Simulation summary

Formula, Symmetry, Case, Functional, Remark, Result
4H-CSi, -, "Al_Si-B_Si associate, in its lowest form at each charge", DFT-HSE06, it may have changed its form; not checked against measurements, "E_form(ε_biax = -2%) − E_form(ε_biax = 0), (001) plane, q = -1, EF = EV -258 meV"
wurtzite GaN, -, "Cd_Ga-Fe_Ga associate, in its lowest form at each charge", DFT-HSE06, the spin is unsure; a charge isn't stable at this strain; not checked against measurements, "E_form(ε_biax = -2%) − E_form(ε_biax = 0), (001) plane, q = +1, EF = EV 312 meV"
rhombohedral AlLaO3, -, "Ca_La-Ca_La associate, in its lowest form at each charge", DFT-HSE06, "rough, as the host's stress is far from linear; it may have changed its form; not checked against measurements", "E_form(ε_biax = -2%) − E_form(ε_biax = 0), (001) plane, q = 0 -152 meV"
wurtzite ZnO, P63mc, "Ag on Zn's site, in its lowest form at each charge", DFT-HSE06, a doubtful electronic state; it may have changed its form; not checked against measurements, "E_form(ε_biax = -2%) − E_form(ε_biax = 0), (001) plane, q = 0 76 meV; change in defect formation energy at +1% strain under uniaxial stress along [100] for charge state 0, most favorable orientation -60 meV"